First-principles data

Crystal  Space group  Theory  Remark  Formation energy [eV/atom]
SrZn$_{4}$Si$_{3}$  P4/mmm  HSE  doubtful: it includes the strain energy of another functional's geometry  -0.16
TiRh2Sn  I4/mmm  HSE  doubtful: it includes the strain energy of another functional's geometry  -0.98
Cr$_{3}$Ir  Pm$\bar{3}$n  HSE  -  0.83
LiTiPtGa  F$\bar{4}$3m  GGA-PBEsol  -  -0.81
MgZnS$_{2}$  R3m  PBEsol+D3  doubtful: it includes the strain energy of another functional's geometry  -1.16
HfGe  Fm-3m  TM  -  -0.67
Ba$_{8}$Si$_{3}$GeO$_{16}$  Pm  HSE  -  -2.95
Lu$_{4}$N$_{2}$O$_{3}$  C2/m  SevenNet-l3i5 (machine-learned potential)  -  -2.69
LiCaTeI  R3m  PET-OMat-S+D3(BJ) (machine-learned potential)  -  -1.34
CdZnSe$_{2}$  Cm  WC  -  -0.57
BaSrBiAsO$_{6}$  R3  r²SCAN  -  -2.11
Ta$_{2}$SiGe  Cmmm  OFR2  -  -0.13